DFT results

Q: What does GFN1-xTB (tight binding) give for WZr2MoSe8 [Pmm2] (remark: doubtful: it relaxed to a cell whose proportions differ from the given one's by over 8%)?
A: The density of states within about 0.4 eV of the Fermi energy is 0.607 states/eV per atom, the highest Γ-point phonon frequency of the simulation cell is 258.4 cm-1 and the ΔH_mix relative to WMo₃Se₈ (Pmm2) and WZr₃Se₈ (Pmm2) is 17.05 meV/atom.

Task: estimate the TPSS result for a neutral Sb monovacancy in trigonal Ga₂InP₂Sb [P3m1] (24-atom host supercell).
Answer: density of states within about 0.4 eV of the Fermi energy 0.214 states/eV per atom

Task: estimate the rev-vdW-DF2 result for Sb substituting for Te in TaMoSe3Te [P3m1] (1 in 4).
Answer: density of states within about 0.4 eV of the Fermi energy 0.401 states/eV per atom

Q: What does optB86b-vdW give for a neutral B interstitial in ε-ZrH2 [I4/mmm] (24-atom cell)?
A: The density of states within about 0.4 eV of the Fermi energy is 0.281 states/eV per atom.

Q: What does DFT-r2SCAN give for a neutral Al monovacancy in tetragonal intermetallic TiAgAl₂ [P4/mmm] (32-atom host supercell)?
A: The density of states within about 0.4 eV of the Fermi energy is 0.474 states/eV per atom.

Q: What does r²SCAN+rVV10 give for the (112̄0) surface of hexagonal platinum arsenide PtAs [P6₃/mmc] (d_slab = 5.8 Å) (remark: doubtful)?
A: The density of states within about 0.4 eV of the Fermi energy is 0.508 states/eV per atom.

Q: What does rSCAN give for trigonal Ge₂Si₃C₃Sn₂ [P3m1]?
A: The density of states within about 0.4 eV of the Fermi energy is 0.079 states/eV per atom.

Task: estimate the DFT-PBE result for a neutral C monovacancy (site 5 of 5) in rhombohedral aluminum hafnium zirconium carbide Al₄HfZrC₅ [R3m] (33-atom host supercell).
Answer: density of states within about 0.4 eV of the Fermi energy 0.081 states/eV per atom